Simulation summary

r2SCAN+rVV10 run on orthorhombic CoV5 (#65) finished: density of states N(E) averaged over approximately EF ± 0.4 eV = 1.044 states/eV per atom
DFT-LDA run on tetragonal Mg5Sr (#123), potassium-for-strontium substitution, on 1 of 9 sublattice sites (remark: doubtful) finished: density of states N(E) averaged over approximately EF ± 0.4 eV = 0.488 states/eV per atom
TM run on tetragonal In4CuMg (#140), cadmium-for-magnesium substitution, on 1 of 4 sublattice sites finished: density of states N(E) averaged over approximately EF ± 0.4 eV = 0.311 states/eV per atom
DFT (PBEsol) run on tetragonal Al4NiRh3 (#123), copper-for-rhodium substitution (14-fold site), on 1 of 12 sublattice sites finished: density of states N(E) averaged over approximately EF ± 0.4 eV = 0.357 states/eV per atom
r2SCAN meta-GGA run on orthorhombic Ag3Ba5 (#69) finished: density of states N(E) averaged over approximately EF ± 0.4 eV = 0.976 states/eV per atom
MS1 run on tetragonal NiCo2Mo (#139), neutral molybdenum on the nickel site, periodic cell with 32 atoms finished: density of states N(E) averaged over approximately EF ± 0.4 eV = 0.924 states/eV per atom
r2SCAN meta-GGA run on L1₂-ordered AgPt3 finished: density of states N(E) averaged over approximately EF ± 0.4 eV = 0.825 states/eV per atom
r2SCAN meta-GGA run on cubic Pa3As4 (#220), bismuth-for-arsenic substitution, on 1 of 16 sublattice sites finished: density of states N(E) averaged over approximately EF ± 0.4 eV = 1.734 states/eV per atom
HSE06 hybrid DFT run on hexagonal Os2B3 (#194) finished: density of states N(E) averaged over approximately EF ± 0.4 eV = 0.125 states/eV per atom
r2SCAN meta-GGA run on MoSi2-type Ti2Pd (I4/mmm), Au substituting for Pd, 1 in 9 finished: density of states N(E) averaged over approximately EF ± 0.4 eV = 0.714 states/eV per atom
r2SCAN meta-GGA run on Pd2Au16In9 (Cm), far pair finished: density of states N(E) averaged over approximately EF ± 0.4 eV = 0.311 states/eV per atom, pairwise interaction energy ΔE_int (positive = repulsive) = -0.048 eV
r2SCAN meta-GGA run on Ir9FeSn8 (C2/m), close pair finished: density of states N(E) averaged over approximately EF ± 0.4 eV = 0.436 states/eV per atom, spin polarization P close to the Fermi level = -8.66 %, net spin magnetization integrated over the cell = 7.984 μ_B, maximum spin magnetic moment on a single atom = 3.473 μ_B, pairwise interaction energy ΔE_int (positive = repulsive) = -0.095 eV
rev-vdW-DF2 run on triclinic CuCa4 (#2), lithium-for-copper substitution, on 1 of 6 sublattice sites finished: density of states N(E) averaged over approximately EF ± 0.4 eV = 0.964 states/eV per atom
HSEsol run on tetragonal Al2Au2Sr (#129) finished: density of states N(E) averaged over approximately EF ± 0.4 eV = 0.387 states/eV per atom
HSE06 hybrid DFT run on monoclinic Ni2Co2Ti3ZrGe4 (#6) finished: density of states N(E) averaged over approximately EF ± 0.4 eV = 0.444 states/eV per atom, mixing enthalpy with respect to Pmc21 Zr2CoNiGe2 and Pmc21 Ti2CoNiGe2 = 14.22 meV per atom
r2SCAN meta-GGA run on A15 Nb3Ge (#223), scandium-for-germanium substitution, 6.25% Sc substitution finished: density of states N(E) averaged over approximately EF ± 0.4 eV = 0.979 states/eV per atom
rev-vdW-DF2 run on monoclinic Nb2HfSnS8 (#10), neutral missing sulfur atom (next to 1 Nb and 2 Sn), periodic cell with 24 atoms finished: density of states N(E) averaged over approximately EF ± 0.4 eV = 0.390 states/eV per atom
DFT (PBEsol) run on monoclinic Al4GaP4Sb (#8), neutral missing phosphorus atom (site 2 of 4), periodic cell with 30 atoms finished: density of states N(E) averaged over approximately EF ± 0.4 eV = 0.150 states/eV per atom
AM05 run on orthorhombic CoMnB2 (#26), chromium-for-manganese substitution, 25% Cr substitution finished: density of states N(E) averaged over approximately EF ± 0.4 eV = 0.909 states/eV per atom, spin polarization P close to the Fermi level = -3.92 %, net spin magnetization integrated over the cell = 3.66 μ_B, maximum spin magnetic moment on a single atom = 1.103 μ_B
HISS run on triclinic Pd13Pt2 (#2), neutral missing palladium atom (site 1 of 7), periodic cell with 30 atoms finished: density of states N(E) averaged over approximately EF ± 0.4 eV = 1.113 states/eV per atom
DFT (PBEsol) run on cubic ordered Ba0.875Ca0.125 (#225), hafnium-for-calcium substitution, on 1 of 4 sublattice sites (remark: doubtful: a missing or small moment may come from starting with too little spin, or none) finished: density of states N(E) averaged over approximately EF ± 0.4 eV = 1.685 states/eV per atom
r2SCAN meta-GGA run on rhombohedral WSi4C5 (#160), phosphorus-for-carbon substitution (site 1 of 5), 20% P substitution (remark: doubtful: the average over energy may be far from the value at the Fermi level itself, and can even change the other way) finished: density of states N(E) averaged over approximately EF ± 0.4 eV = 0.174 states/eV per atom
HSE06 hybrid DFT run on monoclinic RuCa2LiO6 (#14), neutral missing calcium atom, periodic cell with 40 atoms finished: density of states N(E) averaged over approximately EF ± 0.4 eV = 0.090 states/eV per atom, spin polarization P close to the Fermi level = 32.05 %, net spin magnetization integrated over the cell = 2 μ_B, maximum spin magnetic moment on a single atom = 0.562 μ_B
r2SCAN meta-GGA run on rhombohedral Sn2AuSb (#166), neutral hydrogen interstitial, periodic cell with 28 atoms finished: density of states N(E) averaged over approximately EF ± 0.4 eV = 0.396 states/eV per atom